Computed values

Compound, Space group, Method, Formation energy [eV atom⁻¹]
Cd2ZnSTe2, Imm2, DFT-PBEsol, -0.4
Nb₂AuC, "R-3m, #166", DFT-HSE06, -0.5
Zn₃CdSSeTe₂, "Cm, #8", DFT-r2SCAN, -0.7
Rb₂ZrBr₆, "Fm-3m, #225", DFT-PBEsol, -1.8